With r²SCAN+D3(BJ), we obtain for an ultrathin sheet of HfS2Se2Ta in Cm (2 layers) an electronic DOS in a window of about ±0.2 eV centered on the Fermi energy of 0.372 states/eV per atom. With optB88-vdW, we obtain for Ag2AlCu4 in R3m an electronic DOS in a window of about ±0.2 eV centered on the Fermi energy of 0.292 states/eV per atom. Calculations on Ag2GeTe3 in Imm2 with HSE06 yield an electronic DOS in a window of about ±0.2 eV centered on the Fermi energy of 0.119 states/eV per atom. Calculations on the As2BaCuMg (100) surface in I-4m2 (8.4 Å film) with WC yield an electronic DOS in a window of about ±0.2 eV centered on the Fermi energy of 0.248 states/eV per atom. With r²SCAN+SOC, we obtain for the Au2BaInSn (110) surface in P4/nmm (9.8 Å film) an electronic DOS in a window of about ±0.2 eV centered on the Fermi energy of 0.443 states/eV per atom. Calculations on Ge3Pt6Si in Amm2 with r²SCAN+SOC yield an electronic DOS in a window of about ±0.2 eV centered on the Fermi energy of 0.397 states/eV per atom. Calculations on the Mo13W2 (010) surface in P-1 (12.8 Å film) with PBEsol (remark: doubtful: a label or description may not fit the structure that was computed) yield an electronic DOS in a window of about ±0.2 eV centered on the Fermi energy of 0.717 states/eV per atom. With HISS, we obtain for the BiHf2SbTi2 (100) surface in I4mm (5.9 Å film) an electronic DOS in a window of about ±0.2 eV centered on the Fermi energy of 0.701 states/eV per atom. With rVV10, we obtain for the Mo3Nb4Ru2 (10-10) surface in P-3m1 (7.7 Å film) (remark: doubtful) an electronic DOS in a window of about ±0.2 eV centered on the Fermi energy of 0.958 states/eV per atom. Calculations on L12 Rh3Sc with HISS yield an electronic DOS in a window of about ±0.2 eV centered on the Fermi energy of 0.584 states/eV per atom and an average electron speed at the Fermi level of 5.752 10⁵ m/s. Calculations on Ru2TaTi3 in P4/mmm with PBEsol yield an electronic DOS in a window of about ±0.2 eV centered on the Fermi energy of 0.640 states/eV per atom, a modulus of rigidity (Hill average) of 94.47 GPa, a VRH-averaged elastic modulus E of 245.1 GPa, a C11 of 372.5 GPa, a C12 of 124.5 GPa and a C13 of 132.4 GPa. With HSE06, we obtain for the AgY3Zn2 (101) surface in P4/mmm (13.4 Å film) an electronic DOS in a window of about ±0.2 eV centered on the Fermi energy of 0.674 states/eV per atom. Calculations on the Al8Ga2V (001) surface in P-1 (20.8 Å film) with MS-B86bl yield an electronic DOS in a window of about ±0.2 eV centered on the Fermi energy of 0.521 states/eV per atom. Calculations on the (101) surface of Ir5ZnAl4 in P4/mmm (11.7 Å film) with r2SCAN yield an electronic DOS in a window of about ±0.2 eV centered on the Fermi energy of 0.298 states/eV per atom. With HSE06, we obtain for the Hf2In5 (100) surface in P4/mbm (5.1 Å film) an electronic DOS in a window of about ±0.2 eV centered on the Fermi energy of 0.494 states/eV per atom. With PBEsol, we obtain for the Fe3Ni (0001) surface in R-3m (4.0 Å film) an electronic DOS in a window of about ±0.2 eV centered on the Fermi energy of 0.982 states/eV per atom, a degree of spin polarisation around E_F of -59.59 % and a largest single-site spin moment (m_max) of 2.889 μB. Calculations on the AgCa3Mg2 (110) surface in P4/mmm (7.9 Å film) with LDA yield an electronic DOS in a window of about ±0.2 eV centered on the Fermi energy of 0.704 states/eV per atom. Calculations on Sc5Bi4Te in I4/m with PBEsol yield an electronic DOS in a window of about ±0.2 eV centered on the Fermi energy of 0.319 states/eV per atom, a modulus of rigidity (Hill average) of 35.65 GPa, a VRH-averaged elastic modulus E of 90.61 GPa, a C11 of 139.7 GPa, a C12 of 37.82 GPa and a C13 of 20.55 GPa. Calculations on the Sb2SnSr2 (100) surface in P4/mbm (8.2 Å film) with r2SCAN yield an electronic DOS in a window of about ±0.2 eV centered on the Fermi energy of 0.522 states/eV per atom. Calculations on AgGa4Al3 in C2/m with r²SCAN+SOC yield an electronic DOS in a window of about ±0.2 eV centered on the Fermi energy of 0.372 states/eV per atom. With HSE06, we obtain for the AgAlSr2 (010) surface in P21/m (7.0 Å film) an electronic DOS in a window of about ±0.2 eV centered on the Fermi energy of 0.516 states/eV per atom. Calculations on a film with its surfaces parallel to the (110) planes of Pt4Ta3 (about 7 Å thick) with EV93 yield an electronic DOS in a window of about ±0.2 eV centered on the Fermi energy of 0.632 states/eV per atom. Calculations on the (110) surface of Sc5Pd4Zn in P4/mmm (4.6 Å film) with r²SCAN+rVV10 yield an electronic DOS in a window of about ±0.2 eV centered on the Fermi energy of 0.804 states/eV per atom. Calculations on the In2LaMgPd4 (11-20) surface in R-3m (6.8 Å film) with r2SCAN (remark: doubtful) yield an electronic DOS in a window of about ±0.2 eV centered on the Fermi energy of 0.516 states/eV per atom.